Calculated properties

Task: estimate the r2SCAN with HSE06 band edges result for substitutional As on the Ga site (AsGa) in cubic ordered Ga0.25Al0.75P (P-43m) (an ordered alloy, in the growth that favours it most, with chemical potentials relative to the elements of 0 eV for As and -1.05 eV for Ga) (remark: not checked against measurements).
Answer: defect formation energy ΔHD,q (q = +2, EF = EV) -0.47 eV, defect formation energy ΔHD,q (q = +1, EF = EV) 0.33 eV, defect formation energy ΔHD,q (q = 0, EF = EV) 1.63 eV, defect formation energy ΔHD,q (q = -1, EF = EV) 4.03 eV, defect formation energy ΔHD,q (q = -2, EF = EV) 6.56 eV and formation energy with the Fermi level at midgap 1.48 eV

Task: estimate the RPBE//rev-vdW-DF2 result for CH3N(CH2)CH3 on the Al/Cu-terminated η2-CuAl(001) surface, with a the longest and b the shortest cell axis (remark: the same calculation in rev-vdW-DF2 missed its lab check).
Answer: reaction energy to form it from the gases CH4, NH3 and H2 2.98 eV

Task: estimate the DFT (r2SCAN) result for Ta diffusing by the vacancy mechanism in trigonal W2C (P-31m) (on W's site, paired with a vacancy of W) (remark: this method missed its lab check).
Answer: Q at fixed vacancy concentration 3.02 eV

Q: What does DFT (PBEsol) give for migration of tantalum in the plane of the coincidence interface between Rh(111) and the Ti-terminated (111) face of TiN (matched at 16:13 surface cells, rotated by 13.9°, TiN strained by -0.4% and -0.4%) (remark: the same calculation in r2SCAN missed its lab check; an idealized interface; metastable, as the host can rebuild around the defect)?
A: The energy of the Ta_Rh–V_Rh pair relative to the most stable Ta state there is 1.54 eV.